Computed values

r2SCAN run on Al₃CoFe (#99) finished: net magnetic moment μ = 0.0 μB/atom
r2SCAN run on MoCrBaTe₄ (#1) (remark: the magnetic order is undecided) finished: net magnetic moment μ = 0.5 μB/atom
r2SCAN+U run on Tc₃HfCu₃CaO₁₂ (#11) finished: net magnetic moment μ = 0.1 μB/atom
r2SCAN run on TiIn₂CaO₆ (#29) finished: net magnetic moment μ = 0.0 μB/atom
r2SCAN run on Sc₂CaSi₂ (#14) (remark: the magnetic order is undecided) finished: net magnetic moment μ = 0.1 μB/atom
r2SCAN+rVV10 run on TaCN₃ (#187) finished: net magnetic moment μ = 0.0 μB/atom
HSEsol run on VAg₃O₄ (#9) finished: net magnetic moment μ = 0.0 μB/atom
r2SCANh run on Cu₂CaO₂ (#141) finished: net magnetic moment μ = 0.0 μB/atom
r2SCAN+rVV10 run on GaCuCs₅Sb₃ (#160) finished: net magnetic moment μ = 0.0 μB/atom
r2SCAN run on PdSi3 (P21/m) finished: net magnetic moment μ = 0.0 μB/atom
r2SCAN run on Ti2SiN4 (Cmmm) finished: net magnetic moment μ = 0.0 μB/atom
HSE06 run on W₉Hg₂O₂₇ (#8) finished: net magnetic moment μ = 0.0 μB/atom